DFT results

Compound	Case	Functional	Remark	Hf 4f7/2 BE shift from the substrate signal [eV]	Initial-state Hf 4f7/2 chemical shift referenced to the substrate signal [eV]	Final-state term of ΔE$_B$(Hf 4f7/2) relative to the substrate peak [eV]
hydroxyl-terminated monoclinic HfO$_2$ ($\bar{1}$11) (terminal OH: 2.3 nm⁻², bridging OH: 2.3 nm⁻², H$_2$O: 2.3 nm⁻²)	Hf atom (bonded to 4 Cl, and to 2 O of the surface) of intact adsorbed HfCl4, coverage 0.76 × 10¹⁴ cm⁻²	r²SCAN ΔSCF on r²SCAN+rVV10 geometries	its lab check passed, but had no case like this; a bond of the surface opens; less sure for a transition metal in a compound	1.11	1.00	0.11